First-principles data

formula & space group & system & method & remark & result \\
\hline
a free-standing (101) film of 4 cation layers cut from polar orthorhombic (Pmn21) HfO2 & - & indexed on a 3.4 × 5.1 × 3.8 Å cell, bare, faces named by its polarization as cut & r2SCAN on r2SCAN+rVV10 geometries & not checked against measurements & ΔE_bulk of the parent phase relative to the m-phase (P21/c) 125.0 meV per cation \\
polar orthorhombic ZrO₂ with Ti substituting for 6.25% of the cations & - & (111) film, biaxial strain ε = -1%, one quasi-random cation arrangement in a Zr₃₀Ti₂O₆₄ cell & r2SCAN & not checked against measurements & lattice constant a 5.259 Å; b 5.031 Å; lattice parameter c 5.064 Å \\
Zr-N cleavage by aqueous HF₂⁻ etchant on surface-oxidized Zr nitride (surface cluster model Zr(OH)₃-NHZr(OH)₃) & - & explicit solvation by 3 further H2O, 1 mol dm⁻³ etchant, mechanism in which the metal first coordinates the new ligand & ωB97M-V/C-PCM//B3LYP-D4 & this method missed its lab check; the change with temperature is unreliable; rough, as its top isn't a saddle; the metal has fewer neighbors than in many solids, so may react far more easily than its film; the metal may hold too few waters; ωB97M-V's barriers on metals are below measured ones; forms with a further bridge, which can be much lower, were left out & log10 of the pseudo-first-order Eyring rate constant per bond in s⁻¹ at 80 °C and 1 mol/L etchant -0.4 \\
addition WOCl₄(g) + BCl₃(g) → W(BCl₂O)Cl₅(g) & - & - & transition-state theory with Eckart tunneling on ωB97M-V//ωB97X-D3(BJ) & not checked against measurements; may be far slower at low pressure & common logarithm of the limiting high-pressure reaction probability per collision at 100 °C -12.6; common logarithm of the limiting high-pressure reaction probability per collision at 200 °C -11.1; common logarithm of the limiting high-pressure reaction probability per collision at 300 °C -10.1; common logarithm of the limiting high-pressure reaction probability per collision at 400 °C -9.4 \\
single In adatom on a free monolayer of MoS2, with one top S in 16 missing & - & adsorption only, no surface reaction & rev-vdW-DF2 & the same calculation in r2SCAN+rVV10 missed its lab check & E_bind vs. free atom (> 0 if bound) 2.46 eV \\
In₂O₃ (amorphous) & - & O atom (bonded to 3 In at 2.11 to 2.15 Å), defect-free, melt-quenched sample 4 & HSE06 on r2SCAN geometries & such values missed their lab check; a learned potential made the glass & NQCC C_Q for ¹⁷O 5.84 MHz \\
amorphous phase of In-Ga-Zn-O with 10:1:1 cation stoichiometry & - & In atom (bonded to 6 O; 3.70 Å from the defect) at interstitial H (charge -1; as a hydroxyl; nearest metals Zn at 2.5 Å, In at 2.6 Å, In at 2.7 Å, In at 3.4 Å and In at 3.6 Å) & HSE06 on r2SCAN geometries & such values missed their lab check, which had only other elements; a learned potential made the glass; it may ionize in a larger cell; metals trap two of the electrons, and in HSE06 such forms are almost never as stable as charge +1; includes a lasting rearrangement of the glass & ¹¹⁵In C_Q 44 MHz \\
InGaZnO₄ (amorphous, low density, 4.75 g/cm³) & - & O atom (bonded to 1 In, 1 Ga and 1 Zn at 1.83 to 2.08 Å), defect-free, melt-quenched sample 1 & r2SCAN with semicore states & such values missed their lab check; a learned potential made the glass & NQCC C_Q for ¹⁷O 4.41 MHz \\
the gas-phase addition WOCl4 + SiH2Cl2 → W(SiH2ClO)Cl5 & - & - & ωB97M-V//ωB97X-D3(BJ) & not checked against measurements & singlet TS enthalpy relative to isolated reactants (T = 298 K) 92.2 kJ mol⁻¹ \\
the reaction Ru(tmm)(CO)* → Ru(tmm)* + CO* on Al-terminated RuAl(100) & - & tmm: trimethylenemethane & rev-vdW-DF2 & this method missed its lab check & activation energy from the adsorbed reactant 1.48 eV \\
gas-phase ion-pair formation e⁻ + Ir(hfac)(C2H4)2 → Ir(hfac)(C2H4)⁻ + C2H4⁺ + e⁻ & - & hfac: hexafluoroacetylacetonato & B2GP-PLYP-D3(BJ)//ωB97X-D3(BJ) & not checked against measurements & thermochemical onset at 0 K 10.74 eV \\
barium palladium silicide BaPdSi₃ & I4mm & r2SCAN-relaxed structure & r2SCAN & - & average carrier speed at the Fermi level 7.90 ×10⁵ m/s \\